Calculated properties

1. clean Ir(111), band of the scissor of CH2 bonded to C and Zn (one mode per cell) at the reacting site after the step ZnEt2 → ZnEt* + Et*, lateral cell size 1.0 nm²: r2SCAN+rVV10 (remark: noisy force constants; the product may have lower forms) contribution of the assigned motion to the band 80 %
2. clean Ru(0001), band of the C-C stretch of CH bonded to two C and Ru (mixed with the bend of CH bonded to two C and Ru; the highest in wavenumber of 4 such; 2 modes per cell) at the reacting site after the step aniline → NHPh* + H* (aniline dissociates at a bond to H), lateral cell size 1.0 nm²: r2SCAN+rVV10 (remark: the product may have lower forms) contribution of the assigned motion to the band 54 %
3. hydroxylated α-Al2O3(0001), with 15.3 bridging OH per nm², band of the bend of OH bonded to two Al (mixed with the symmetric Mo-O stretch of O bonded to two Al and Mo; the 3rd highest in wavenumber of 3 such; 2 modes per cell) at the reacting site after the step O-H* + (O)2MoF4* → (O)3MoF3* + HF (earlier: MoF6 binds at O-H and loses F as HF, then the grafted group loses F as HF to another O-H), 1.4 nm² cell: r2SCAN+rVV10 (remark: the product may have lower forms) contribution of the assigned motion to the band 62 %
4. clean Rh(111), band of the rock of CH2 bonded to C and two Rh (one mode per cell) at the reacting site before the step Et* + H* → C2H6 (earlier: C2H6 dissociates at a bond to H), lateral cell size 1.0 nm²: r2SCAN+rVV10 contribution of the assigned motion to the band 77 %
5. α-cristobalite SiO2(101) slab bearing 4.9 single silanols (≡Si-OH) per square nanometer of surface, band of the rock of CH3 bonded to C (mixed with the Hf-O stretch of O bonded to C and Hf; the 3rd highest in wavenumber of 3 such; one mode per cell) at the reacting site after the step O-HfCl3* + iPrOH → O-HfCl2(OiPr)* + HCl (earlier: HfCl4 binds at O-H and loses Cl as HCl), lateral cell size 1.6 nm²: r2SCAN+rVV10 (remark: the product may have lower forms) contribution of the assigned motion to the band 44 %
6. hydroxylated monoclinic HfO2(-111) with terminal and bridging OH densities of 2.3 and 2.3 nm⁻² respectively, band of the Hf-O stretch of OH bonded to Hf (mixed with the torsion of OH bonded to Hf; 3 modes per cell) at the reacting site before the step O-H* + HfI4 → O-HfI3* + HI, lateral cell size 1.3 nm²: r2SCAN+rVV10 (remark: less sure, as it couples to atoms that were held) contribution of the assigned motion to the band 70 %
7. H-saturated Ge(100)-2×1 (two H per dimer, one on each Ge), band of the skeletal bend at N bonded to two C and Ge (mixed with the skeletal bend at Ge bonded to three Ge and N; the higher in wavenumber of 2 such; one mode per cell) at the reacting site after the step Ge-H* + Hf(NEtMe)4 → Ge-NEtMe* + HfH(NEtMe)3, lateral cell size 1.3 nm²: r2SCAN+rVV10 (remark: the product may have lower forms) contribution of the assigned motion to the band 51 %
8. fully passivated Si(100)-2×1 with one NH2 on each dimer atom along one side of the row and one H on each along the other, band of the torsion of CH3 bonded to C (mixed with the motion of the slab's own bonds; one mode per cell) at the reacting site after the step N-H* + Hf(NEtMe)4 → N-Hf(NEtMe)3* + HNEtMe, lateral cell size 1.2 nm²: r2SCAN+rVV10 (remark: the product may have lower forms; less sure, as it couples to atoms that were held) contribution of the assigned motion to the band 43 %
9. β-Si3N4(10-10) covered with NH2 (4.5 nm⁻²) and NH (4.5 nm⁻²), band of the wag of NH2 bonded to Si (mixed with the motion of the slab's own bonds; 6 modes per cell), lateral cell size 1.3 nm²: r2SCAN+rVV10 (remark: less sure, as it couples to atoms that were held) contribution of the assigned motion to the band 70 %
10. 2×1 reconstruction of clean Si0.5Ge0.5(001), band of the Si-Si stretch of SiH bonded to two Cl and Si (mixed with the motion of the slab's own bonds; symmetric Si-Cl stretch of Cl bonded to Si; one mode per cell) at the reacting site after the step SiH2Cl2(g) → SiHCl2* + H* (at the two atoms of one dimer (bare Si and bare Si)), lateral cell size 2.5 nm²: r2SCAN+rVV10 (remark: the product may have lower forms) contribution of the assigned motion to the band 32 %
11. AlN(10-10) with 1 ML NH2 atop surface Al and 1 ML H atop surface N (one per site), band of the bend of NH bonded to Al and Hf (mixed with the symmetric N-C stretch of CH3 bonded to N; the higher in wavenumber of 2 such; one mode per cell) at the reacting site after the step N-H* + Hf(NMe2)4 → N-Hf(NMe2)3* + HNMe2, lateral cell size 0.9 nm²: r2SCAN+rVV10 (remark: noisy force constants; the product may have lower forms) contribution of the assigned motion to the band 46 %
12. amorphous InGaZnO4 with 6.9 OH per nm², band of the wag of SiH2 bonded to N and O (mixed with the scissor of SiH2 bonded to N and O; one mode per cell) at the reacting site before the step O-H* + O-SiH2(NEt2)* → (O)2SiH2* + HNEt2 (earlier: SiH2(NEt2)2 binds at O-H and loses NEt2 as HNEt2), 1.2 nm² cell: r2SCAN+rVV10 (remark: one small patch, and a learned potential made the glass) contribution of the assigned motion to the band 48 %